Within DFT-HSE06, Ga$_3$PAsSb [Cmc2$_1$] is found to have an energy of formation of -0.37 eV/atom.
Within DFT-r2SCAN, Ta2ReMn [Pmma] is found to have an energy of formation of -0.30 eV/atom.
A sheet of Hf2TiSe2Te4 [C2/m] (1 layer) was studied in rVV10, where its energy of formation equals -0.77 eV/atom.
LaAlGeO5 [C2/c] was studied in OFR2, where its energy of formation equals -2.78 eV/atom.
Within DFT-r2SCAN, MgPb7Se8 [C2/m] is found to have an energy of formation of -0.76 eV/atom.
Within DFT-HSE06, V$_3$P [I-4] (remark: doubtful: it includes the strain energy of another functional's geometry) is found to have an energy of formation of -0.80 eV/atom.
ordered Hf$_{0.5}$Zr$_{1.5}$Fe$_2$Cu [P1] was studied in DFT-r2SCAN, where its energy of formation equals 0.13 eV/atom.
Within PET-OMat-S (machine-learned potential), Si$_4$CGe$_3$ [I-42m] is found to have an energy of formation of 0.11 eV/atom.
Within DFT-r2SCAN, LaPdHg [P-62m] is found to have an energy of formation of -0.79 eV/atom.
Sr$_2$SnSb$_2$ [Cmc2$_1$] was studied in DFT (LDA) (remark: doubtful: it includes the strain energy of another functional's geometry), where its energy of formation equals -0.82 eV/atom.
Within MACE-MPA-0 (machine-learned potential), YScNb2O8 [P2] is found to have an energy of formation of -3.21 eV/atom.
MgHg2SSe2 [Cmc21] was studied in DFT-PBEsol, where its energy of formation equals -0.56 eV/atom.
Within optPBE-vdW, Zr$_4$PtCu [I422] (remark: doubtful: it includes the strain energy of another functional's geometry) is found to have an energy of formation of -0.46 eV/atom.
A nanosheet of Sn$_3$ZnO$_4$ [Amm2] (1 layer) was studied in SevenNet-0+D3(BJ) (machine-learned potential), where its energy of formation equals -1.22 eV/atom.
Within r2SCAN+D4, AgCu$_9$ [C2/m] (remark: doubtful: it includes the strain energy of another functional's geometry) is found to have an energy of formation of 0.05 eV/atom.
A sheet of VPt3S4Se4 [Pm] (1 layer) was studied in DFT-r2SCAN (remark: doubtful: it includes the strain energy of another functional's geometry), where its energy of formation equals -0.52 eV/atom.
Within PET-OMat-S (machine-learned potential), GeSi$_3$C$_3$Sn [Amm2] is found to have an energy of formation of 0.25 eV/atom.
Y$_3$PdIn$_2$Al$_3$ [P-62m] was studied in PET-OMat-S (machine-learned potential), where its energy of formation equals -0.63 eV/atom.
Within PET-OMAD-S (machine-learned potential), MgSc$_2$Ir [P4/mmm] (remark: doubtful: it relaxed to a cell whose proportions differ from the given one's by over 8%) is found to have an energy of formation of -0.55 eV/atom.
Ba2CaNi3Sn3Ge6 [Fmm2] was studied in SevenNet-l3i5 (machine-learned potential), where its energy of formation equals -0.43 eV/atom.
Within PET-OMat-S (machine-learned potential), Pt$_2$ZnGa$_2$ [P4/mbm] is found to have an energy of formation of -0.48 eV/atom.
Zr$_5$Sc$_3$Si [Fmm2] was studied in optB88-vdW (remark: doubtful: it includes the strain energy of another functional's geometry), where its energy of formation equals -0.14 eV/atom.
Within DFT-HSE06, Hf6Sn2Ge [P-62m] (remark: doubtful: it includes the strain energy of another functional's geometry) is found to have an energy of formation of -0.54 eV/atom.
Within DFT-PBEsol, V$_5$MoFe$_4$ [P4/mmm] is found to have an energy of formation of -0.14 eV/atom.
BaSr$_2$LaIn$_4$ [I4/mmm] was studied in SevenNet-0 (machine-learned potential), where its energy of formation equals -0.46 eV/atom.
A nanosheet of Li$_2$ReBr$_6$ [P-31m] (1 layer) was studied in DFT-PBEsol (remark: not the ground state; doubtful: it includes the strain energy of another functional's geometry), where its energy of formation equals -1.01 eV/atom.
Within MACE-MPA-0 (machine-learned potential), Sc$_2$Mn$_2$Ga$_2$C [C2/m] is found to have an energy of formation of -0.49 eV/atom.
Within DFT-r2SCAN, LaCu$_2$P$_2$ [P4/nmm] is found to have an energy of formation of -0.81 eV/atom.
LaPdPt$_3$Al$_3$ [P2/m] was studied in DFT-PBEsol, where its energy of formation equals -1.00 eV/atom.
Within WC, La$_2$Rh$_2$Au [Cmmm] (remark: doubtful: it includes the strain energy of another functional's geometry) is found to have an energy of formation of -0.68 eV/atom.
Within DFT-PBEsol, Ni$_4$Au$_2$Cu$_2$Ag [Cm] is found to have an energy of formation of 0.10 eV/atom.
BaLaNi$_2$As$_2$ [P-3m1] was studied in DFT (LDA) (remark: doubtful: it includes the strain energy of another functional's geometry), where its energy of formation equals -0.94 eV/atom.